Simulation summary

Compound & Space group & Theory & Result \\
\hline
uranium arsenide & R-3m & r2SCAN & states at the Fermi level per eV per atom of its element (U 6d) 0.29; states at the Fermi level per eV per atom of its element (U 5f) 0.81; states at the Fermi level per eV per atom of its element (As 4s) 0.001; states at the Fermi level per eV per atom of its element (As 4p) 0.042 \\
FeNi6Zn5 & Cmmm & r2SCAN & states at the Fermi level per eV per atom of its element (Fe 3d) 0.67; states at the Fermi level per eV per atom of its element (Ni 3d) 0.35; states at the Fermi level per eV per atom of its element (Zn 3d) 0.010 \\
Al5BaPdPt & Imm2 & r2SCAN & states at the Fermi level per eV per atom of its element (Ba 5d) 0.30; states at the Fermi level per eV per atom of its element (Pd 4d) 0.12; states at the Fermi level per eV per atom of its element (Pt 5d) 0.16; states at the Fermi level per eV per atom of its element (Al 3p) 0.26 \\
cubic Laves phase GdRh2 & - & r2SCAN & states at the Fermi level per eV per atom of its element (Gd 5d) 0.32; states at the Fermi level per eV per atom of its element (Gd 4f) 0.017; states at the Fermi level per eV per atom of its element (Rh 4d) 0.49 \\
NbIrPd & Cmcm & r2SCAN & states at the Fermi level per eV per atom of its element (Nb 4d) 0.48; states at the Fermi level per eV per atom of its element (Ir 5d) 0.34; states at the Fermi level per eV per atom of its element (Pd 4d) 0.13 \\
Ni4Sc3Y & R-3m & r2SCAN & states at the Fermi level per eV per atom of its element (Y 4d) 0.64; states at the Fermi level per eV per atom of its element (Sc 3d) 0.55; states at the Fermi level per eV per atom of its element (Ni 3d) 0.40 \\
Au6InMn & C2/m & r2SCAN & states at the Fermi level per eV per atom of its element (Mn 3d) 0.30; states at the Fermi level per eV per atom of its element (Au 5d) 0.082; states at the Fermi level per eV per atom of its element (In 5s) 0.15; states at the Fermi level per eV per atom of its element (In 5p) 0.43 \\
Mg2Pt5Si2Zn & P4/mbm & r2SCAN & states at the Fermi level per eV per atom of its element (Pt 5d) 0.37; states at the Fermi level per eV per atom of its element (Zn 3d) 0.016; states at the Fermi level per eV per atom of its element (Si 3p) 0.47 \\
AgMg & Pnma & r2SCAN & states at the Fermi level per eV per atom of its element (Ag 4d) 0.028 \\
SrSn & Cmcm & r2SCAN & states at the Fermi level per eV per atom of its element (Sr 4d) 0.40; states at the Fermi level per eV per atom of its element (Sn 5s) 0.029; states at the Fermi level per eV per atom of its element (Sn 5p) 0.27 \\
Pd3Pt4V & C2/m & r2SCAN & states at the Fermi level per eV per atom of its element (V 3d) 1.07; states at the Fermi level per eV per atom of its element (Pd 4d) 0.70; states at the Fermi level per eV per atom of its element (Pt 5d) 0.71 \\
Ca3Ge4Y3 & Amm2 & r2SCAN & states at the Fermi level per eV per atom of its element (Ca 3d) 0.31; states at the Fermi level per eV per atom of its element (Y 4d) 0.63; states at the Fermi level per eV per atom of its element (Ge 4s) 0.003; states at the Fermi level per eV per atom of its element (Ge 4p) 0.22 \\
Au4SiSr & Cmcm & r2SCAN & states at the Fermi level per eV per atom of its element (Sr 4d) 0.36; states at the Fermi level per eV per atom of its element (Au 5d) 0.073; states at the Fermi level per eV per atom of its element (Si 3p) 0.49 \\
ScNi6B4 & I-42m & r2SCAN & states at the Fermi level per eV per atom of its element (Sc 3d) 0.19; states at the Fermi level per eV per atom of its element (Ni 3d) 0.50; states at the Fermi level per eV per atom of its element (B 2p) 0.28 \\
La3PdPt3 & Imm2 & r2SCAN & states at the Fermi level per eV per atom of its element (La 5d) 0.78; states at the Fermi level per eV per atom of its element (La 4f) 0.074; states at the Fermi level per eV per atom of its element (Pd 4d) 0.20; states at the Fermi level per eV per atom of its element (Pt 5d) 0.17 \\
FeMn3Ti2 & R-3m & r2SCAN & states at the Fermi level per eV per atom of its element (Ti 3d) 0.30; states at the Fermi level per eV per atom of its element (Mn 3d) 0.47; states at the Fermi level per eV per atom of its element (Fe 3d) 0.38 \\
GeRh3Zn2 & Cmmm & r2SCAN & states at the Fermi level per eV per atom of its element (Rh 4d) 0.35; states at the Fermi level per eV per atom of its element (Zn 3d) 0.009; states at the Fermi level per eV per atom of its element (Ge 4s) 0.020; states at the Fermi level per eV per atom of its element (Ge 4p) 0.11 \\
OsPr3 & Pnma & r2SCAN & states at the Fermi level per eV per atom of its element (Pr 5d) 0.92; states at the Fermi level per eV per atom of its element (Os 5d) 0.42 \\
Ba2GaPd2 & Immm & r2SCAN & states at the Fermi level per eV per atom of its element (Ba 5d) 0.53; states at the Fermi level per eV per atom of its element (Pd 4d) 0.26; states at the Fermi level per eV per atom of its element (Ga 4s) 0.038; states at the Fermi level per eV per atom of its element (Ga 4p) 1.03 \\
Bi5Sr2Zn & I4mm & r²SCAN+rVV10 & states at the Fermi level per eV per atom of its element (Sr 4d) 0.35; states at the Fermi level per eV per atom of its element (Zn 3d) 0.007; states at the Fermi level per eV per atom of its element (Bi 6s) 0.036; states at the Fermi level per eV per atom of its element (Bi 6p) 0.56 \\
rock-salt europium(II) sulfide & - & r²SCAN+rVV10 & states at the Fermi level per eV per atom of its element (Eu 5d) 0.085; states at the Fermi level per eV per atom of its element (Eu 4f) 0.63; states at the Fermi level per eV per atom of its element (S 3p) 0.043 \\
SbScTi2 & Cmcm & r2SCAN & states at the Fermi level per eV per atom of its element (Sc 3d) 1.29; states at the Fermi level per eV per atom of its element (Ti 3d) 0.85; states at the Fermi level per eV per atom of its element (Sb 5s) 0.004; states at the Fermi level per eV per atom of its element (Sb 5p) 0.11 \\
Ti5CO2N2 & R-3m & r2SCAN & states at the Fermi level per eV per atom of its element (Ti 3d) 0.89; states at the Fermi level per eV per atom of its element (C 2p) 0.055; states at the Fermi level per eV per atom of its element (O 2p) 0.11; states at the Fermi level per eV per atom of its element (N 2p) 0.12 \\
Cr3Hf2Si & P63/mmc & r2SCAN & states at the Fermi level per eV per atom of its element (Hf 5d) 0.84; states at the Fermi level per eV per atom of its element (Cr 3d) 0.87; states at the Fermi level per eV per atom of its element (Si 3p) 0.098 \\
Ba6AgP2 & P-31m & r²SCAN+rVV10 & states at the Fermi level per eV per atom of its element (Ba 5d) 0.51; states at the Fermi level per eV per atom of its element (Ag 4d) 0.005; states at the Fermi level per eV per atom of its element (P 3p) 0.19 \\
Ca2Pd5P2 & P4/mmm & r2SCAN & states at the Fermi level per eV per atom of its element (Ca 3d) 0.13; states at the Fermi level per eV per atom of its element (Pd 4d) 0.18; states at the Fermi level per eV per atom of its element (P 3p) 0.27 \\
YScSn & P4/nmm & r2SCAN & states at the Fermi level per eV per atom of its element (Y 4d) 0.95; states at the Fermi level per eV per atom of its element (Sc 3d) 0.77; states at the Fermi level per eV per atom of its element (Sn 5s) 0.003; states at the Fermi level per eV per atom of its element (Sn 5p) 0.13 \\
Mg2Au3Al & Cmmm & r2SCAN & states at the Fermi level per eV per atom of its element (Au 5d) 0.055; states at the Fermi level per eV per atom of its element (Al 3p) 0.30 \\
Ca4InRu & C2/c & r2SCAN & states at the Fermi level per eV per atom of its element (Ca 3d) 0.21; states at the Fermi level per eV per atom of its element (Ru 4d) 0.71; states at the Fermi level per eV per atom of its element (In 5s) 0.016; states at the Fermi level per eV per atom of its element (In 5p) 0.54 \\
GaInSn2 & P4/mmm & r2SCAN & states at the Fermi level per eV per atom of its element (In 5s) 0.15; states at the Fermi level per eV per atom of its element (In 5p) 0.23; states at the Fermi level per eV per atom of its element (Ga 4s) 0.14; states at the Fermi level per eV per atom of its element (Ga 4p) 0.26; states at the Fermi level per eV per atom of its element (Sn 5s) 0.085; states at the Fermi level per eV per atom of its element (Sn 5p) 0.44 \\
Al2La2Pd3 & Cmcm & r2SCAN & states at the Fermi level per eV per atom of its element (La 5d) 0.76; states at the Fermi level per eV per atom of its element (La 4f) 0.074; states at the Fermi level per eV per atom of its element (Pd 4d) 0.13; states at the Fermi level per eV per atom of its element (Al 3p) 0.45 \\
AsGa3La2Pt4 & P-4m2 & r2SCAN & states at the Fermi level per eV per atom of its element (As 4p) 0.18 \\